First-principles data

C5Ti6 (#12) by DFT-r2SCAN → phonon-limited resistivity at 300 K along the most conductive direction (r2SCAN) 14.24 μΩ cm, ρ_ph(300 K) × density 76.6 μΩ cm g/cm³
Hf3ScSi4 (#6) by DFT-r2SCAN → phonon-limited resistivity at 300 K along the most conductive direction (r2SCAN) 29.12 μΩ cm